First-principles data

Compound & Space group & Case & Theory & Valence band maximum below the vacuum level [eV] \\
\hline
Tl$_{2}$Cu$_{2}$GeTe$_{4}$ & Fmm2 & (110) surface plane, slab thickness = 12.4 Å & HISS & 5.70 \\
Sr$_{4}$PbS$_{5}$ & I4/m & (110) surface plane, slab thickness = 13.3 Å & r²SCAN & 4.09 \\
Rb$_{4}$BeP$_{2}$ & R$\bar{3}$m & (11$\bar{2}$0) surface plane, slab thickness = 14.4 Å & mBEEF & 2.61 \\
CdHg$_{2}$S$_{3}$ & Imm2 & (100) surface plane, slab thickness = 6.2 Å & HSE06 & 6.18 \\
Rb$_{2}$CuAuCl$_{6}$ & I4/mmm & (100) surface plane, slab thickness = 10.5 Å & r2SCAN+D3(BJ) & 6.03 \\
InGeGaTe$_{3}$ & P3m1 & (11$\bar{2}$0) surface plane, slab thickness = 6.3 Å & WC & 4.35 \\
Zn$_{2}$NI & Pnma & (100) surface plane, slab thickness = 9.5 Å & r2SCAN+D3(BJ)-ATM & 5.90 \\
ordered Mg$_{0.5}$Cd$_{0.5}$S & Pmmn & (010) surface plane, slab thickness = 10.6 Å & HSE06 & 5.93 \\